Task: estimate the DFT-r2SCAN result for the Mo-Pd compound MoPd in Pmma.
Answer: net magnetization 0.00 Bohr magnetons per atom

Task: estimate the DFT-HSE06 result for BaLa2O4 in Pnma.
Answer: net magnetization 0.00 Bohr magnetons per atom

Q: What does optB86b-vdW give for PbPo in Fm-3m?
A: The net magnetization is 0.00 Bohr magnetons per atom.

Task: estimate the DFT-HSE06 result for Cu2CdSiO4 in I-4.
Answer: net magnetization 0.00 Bohr magnetons per atom

Q: What does DFT-r2SCAN give for Co4Ga3Sn in R-3m (remark: the magnetic order is undecided)?
A: The net magnetization is 0.00 Bohr magnetons per atom.

Q: What does r2SCAN+D4 give for Th2CI3 in C2/m (remark: the magnetic order is undecided)?
A: The net magnetization is 0.04 Bohr magnetons per atom.

Task: estimate the r2SCAN+D4 result for silver mercury bromide (AgHgBr3) in C2/m.
Answer: net magnetization 0.00 Bohr magnetons per atom

Q: What does DFT-HSE06 give for scandium indium aluminum nitride (Sc11InAl12N24) in Pm?
A: The net magnetization is 0.00 Bohr magnetons per atom.

Q: What does DFT-r2SCAN give for dmitryivanovite (CaAl2O4)?
A: The net magnetization is 0.00 Bohr magnetons per atom.

Task: estimate the DFT-r2SCAN result for Mg3Ag6Ga in P21/m.
Answer: net magnetization 0.00 Bohr magnetons per atom

Q: What does DFT-r2SCAN give for barium palladium phosphide (BaPd2P4) in I4/mmm?
A: The net magnetization is 0.00 Bohr magnetons per atom.

Task: estimate the r2SCAN0 result for elpasolite Cs2NaInF6.
Answer: net magnetization 0.00 Bohr magnetons per atom

Q: What does DFT-r2SCAN give for the Ca-Pd-Al compound Ca2Pd3Al in R-3m?
A: The net magnetization is 0.00 Bohr magnetons per atom.

Task: estimate the DFT-r2SCAN result for the Fe-Ni compound Fe4Ni5 in P4/mmm.
Answer: net magnetization 1.69 Bohr magnetons per atom

Task: estimate the DFT-r2SCAN result for LiMg2Ga in Fm-3m.
Answer: net magnetization 0.00 Bohr magnetons per atom

Q: What does DFT-r2SCAN give for Tb(SeO3)F in P21/m (remark: 4f moments left out)?
A: The net magnetization is 0.00 Bohr magnetons per atom.

Q: What does DFT-r2SCAN give for radium tantalum oxide (Ra5Ta4O15) in P-3m1?
A: The net magnetization is 0.00 Bohr magnetons per atom.

Task: estimate the DFT-r2SCAN result for lanthanum rhodium silicide (LaRh5Si2) in Immm.
Answer: net magnetization 0.00 Bohr magnetons per atom

Q: What does DFT-r2SCAN give for Ca7Ce8Re8AuH48 in R3m (remark: the magnetic order is undecided)?
A: The net magnetization is 0.07 Bohr magnetons per atom.

Task: estimate the DFT-r2SCAN result for scandium molybdenum silicide (Sc2Mo3Si4) in Pnma.
Answer: net magnetization 0.00 Bohr magnetons per atom

Task: estimate the DFT-r2SCAN result for cesium erbium zinc selenide (CsErZnSe3) in Cmcm (remark: 4f moments left out).
Answer: net magnetization 0.00 Bohr magnetons per atom

Q: What does DFT-HSE06 give for Sc2O3 in R-3c?
A: The net magnetization is 0.00 Bohr magnetons per atom.

Task: estimate the r2SCAN+rVV10 result for CoIn8Ga7Sb16 in I-42m.
Answer: net magnetization 0.07 Bohr magnetons per atom

Q: What does DFT-r2SCAN give for strontium nickel silicide (Sr2NiSi) in Amm2 (remark: the magnetic order is undecided)?
A: The net magnetization is 0.00 Bohr magnetons per atom.